Calculated properties

| compound | symmetry | theory | formation energy [eV per atom] | observed |
|---|---|---|---|---|
| rock-salt BaO | Fm-3m | DFT (r2SCAN) | -2.76 | formation enthalpy = -558.2 kJ/mol (298 K) |
| LiLuMg6 | P-43m, cubic | DFT (r2SCAN) | 0.00 | - |
| Cs5Rb10Cu15SbO4(AsO4)9 | Cm, monoclinic | DFT (r2SCAN) | -1.39 | - |
| BaSc22C17 | P-1, triclinic | DFT (r2SCAN) | -0.53 | - |
| Mg3Ni4MnO8 | I4/mmm, tetragonal | r²SCAN+U | -2.00 | - |
| Cs2Rb3Na2Ag8V5O20 | I222, orthorhombic | r²SCAN+rVV10 | -1.80 | - |
| Ba3Lu2Cu2O5Te2 | I4/mmm, tetragonal | SCAN | -2.52 | - |
| La2Te2O7 | Fd-3m, cubic | r²SCAN+rVV10 | -2.28 | - |
| Tl2AgAuHfTe4 | Pccm, orthorhombic | DFT (r2SCAN) | -0.48 | - |
| Hg8GaGe2AsTe16 | P-4, tetragonal | r²SCAN+rVV10 | -0.12 | - |
| Ta16Au3Ge3C8 | Imm2, orthorhombic | DFT (r2SCAN) | -0.53 | - |
| Mg5Pt11Ge2 | P4/mmm | DFT (r2SCAN) | -0.67 | - |
| TaW8 | R-3, rhombohedral | DFT (r2SCAN) | -0.05 | - |
| WMoSe4 | P-6m2 | r²SCAN+rVV10 | -0.68 | - |
| K2ZrO2(O2) | P-1, triclinic | DFT (r2SCAN) | -2.33 | - |
| AgTaO3 | Pnma, orthorhombic | DFT (r2SCAN) | -2.24 | - |